* Ta2ReRu (Fm-3m): DFT-PBEsol maximum-to-minimum directional resistivity ratio 1.00, phonon-limited resistivity along the most conductive direction at room temperature 29.32 μΩ-cm, resistivity of a square wire of width 8 nm at room temperature 42.1 μΩ-cm, τ_Drude(300 K) 5.7 fs, plasma frequency (PBEsol) 5.39 eV, ρ_ph(77 K) from Ziman's resistivity formula 4.88 μΩ-cm
* AcIn intermetallic (Pm-3m): DFT-PBEsol maximum-to-minimum directional resistivity ratio 1.00, phonon-limited resistivity along the most conductive direction at room temperature 44.51 μΩ-cm, resistivity of a square wire of width 8 nm at room temperature 72.1 μΩ-cm
* NiCaGeH (P4/nmm): DFT-PBEsol maximum-to-minimum directional resistivity ratio 5.35, phonon-limited resistivity along the most conductive direction at room temperature 16.46 μΩ-cm, resistivity of a square wire of width 8 nm at room temperature 25.2 μΩ-cm
* AgTaS2 (silver tantalum sulfide) (P6_3/mmc): DFT-PBEsol maximum-to-minimum directional resistivity ratio 2.40, phonon-limited resistivity along the most conductive direction at room temperature 110.92 μΩ-cm, resistivity of a square wire of width 8 nm at room temperature 156.9 μΩ-cm, τ_Drude(300 K) 8.3 fs, plasma frequency (PBEsol) 2.07 eV, ρ_ph(77 K) from Ziman's resistivity formula 32.07 μΩ-cm
* Hf3N (hafnium nitride) (R-3c): DFT-PBEsol maximum-to-minimum directional resistivity ratio 1.99, phonon-limited resistivity along the most conductive direction at room temperature 39.06 μΩ-cm, resistivity of a square wire of width 8 nm at room temperature 49.1 μΩ-cm, τ_Drude(300 K) 8.7 fs, plasma frequency (PBEsol) 3.10 eV, ρ_ph(77 K) from Ziman's resistivity formula 9.53 μΩ-cm
* La2PI2 (P-3m1): DFT-PBEsol maximum-to-minimum directional resistivity ratio 43.04, phonon-limited resistivity along the most conductive direction at room temperature 28.07 μΩ-cm, resistivity of a square wire of width 8 nm at room temperature 46.3 μΩ-cm, τ_Drude(300 K) 16.5 fs, plasma frequency (PBEsol) 2.67 eV, ρ_ph(77 K) from Ziman's resistivity formula 7.32 μΩ-cm
* L21 AlTiCu2: DFT-PBEsol maximum-to-minimum directional resistivity ratio 1.00, phonon-limited resistivity along the most conductive direction at room temperature 16.47 μΩ-cm, resistivity of a square wire of width 8 nm at room temperature 26.1 μΩ-cm, τ_Drude(300 K) 13.3 fs, plasma frequency (PBEsol) 4.73 eV, ρ_ph(77 K) from Ziman's resistivity formula 2.64 μΩ-cm